Computed values

crystal & method & compression modulus [GPa] & experiment \\
\hline
L10 TiAl & DFT (PBEsol) & 120 & TiAl (γ, P4/mmm): bulk modulus = 111 GPa \\